[HSE06 on r2SCAN geometries] amorphous In-Ga-Zn oxide (In:Ga:Zn = 4:2:3), In atom (neighbours O at 2.12, 2.19, 2.21, 2.24 and 2.30 Å; H at 1.83 Å; nearest metal Ga at 3.14 Å; 1.83 Å from the defect) at interstitial H (charge -1; as H on metal; nearest metals In at 1.8 Å, In at 2.1 Å, Zn at 2.5 Å, Ga at 2.5 Å and Zn at 3.2 Å) (remark: such values missed their lab check, which had only other elements; a learned potential made the glass; usually not the lowest form at this charge): quadrupole coupling C_Q of ¹¹⁵In = -185 MHz, field-gradient asymmetry η = 0.83
[optB88-vdW//rev-vdW-DF2] the reaction CH3N(CH2)CH2CH(CH3)O* → CH3CH(O)CH2N(CH2)CH2* + H* on Ni-terminated δ-Ni2Si(100) (axes b < a < c) (remark: not checked against measurements): reaction energy (each species adsorbed separately) = 0.20 eV
[r2SCAN + Landauer transport] asymmetric 48.2° grain boundary (5 -7 1)/(-1 -1 1) (Σ15) in fluorite AuAl2 (remark: this method missed its lab check on pure metals' clean boundaries): specific resistance = 1.46 fΩ m², mean electron reflection probability (incident from the (5 -7 1) grain) = 51.1 %, mean electron reflection probability (incident from the (-1 -1 1) grain) = 53.1 %, Landauer conductance per area = 0.3559 ×10¹⁵ S/m²
[HISS] O vacancy near the amorphous Al2O3/amorphous In3GaZn2O8 interface, mixed Ga/In/Zn coordination (1/1/1), 2.8 Å inside a-In3GaZn2O8 from interface 2, EF at the top of the a-In3GaZn2O8 valence band, μ set by molecular O2 (remark: one site in one model; not converged with the cell's size; not checked against measurements): formation energy (charge +1) = 0.97 eV
[RPBE ΔSCF on r2SCAN+rVV10 geometries] Mo(110) slab with a p(2×1) array of O adatoms in threefold-coordinated hollows (½ monolayer), N atom (bonded to 2 C and Hf) of intact adsorbed HfCp(NMe2)3, surface coverage 0.89 nm⁻² (remark: not checked against measurements; at best metastable, as a reacted form is lower; the hole is probably overscreened in this small cell): core-level N 1s binding-energy shift (relative to N bonded to 2 C and Hf in gaseous HfCp(NMe2)3, after adding the adsorbate-free surface's work function) = 0.12 eV
[optB88-vdW//rev-vdW-DF2] *Mo(H2O)N → *MoN + *H2O on β-Mo2N(001) (Mo/N-terminated) (remark: this method puts whole depositions too far uphill): reaction energy (each species adsorbed separately) = 0.29 eV
[PBEsol] hcp Co (space group P63/mmc), Pd on Co's site (remark: the same calculation in RPBE missed its lab check): relaxation volume = 5.0 Å³, slope of the formation energy with tensile biaxial strain in the (001) plane = -115 meV/%, slope of the formation energy with tensile strain under uniaxial stress along [100] = -34 meV/%
[PBEsol ΔSCF on r2SCAN+rVV10 geometries] clean Rh(111), O atom (bonded to N) of intact adsorbed N2O, surface coverage 1.01 nm⁻² (remark: at best metastable, as a reacted form is lower): core-level O 1s binding energy (from the Fermi level, calibrated to one measured line) = 530.73 eV